r2SCAN+rVV10 predicts that a bilayer of HfSSe (Se-Hf-S from the bottom) on GaSe with its upper layer shifted 5/6 of the cell's long diagonal from AbbA AbC stacking (letters read from the bottom, capitals for anions, all layers strained to one lattice, AbbA BcA stacking at 1/3) (remark: not checked against measurements) has a stacking energy relative to AbbA BcA of 46.50 meV per unit cell, an interlayer gap Δz between the interfacial atomic planes of 3.588 Å and an electrostatic potential offset between vacuum plateaus (top minus bottom) of 0.6 mV.